Task: estimate the r²SCAN result for NaCa₃Gd₄Ti₃Ta₄NbO₂₈ (P1, triclinic).
Answer: maximum magnetic moment on an individual atom 6.86 Bohr magnetons, saturation magnetization 0.00 T and energy by which FM order is favored over the best competing order -1 meV per magnetic atom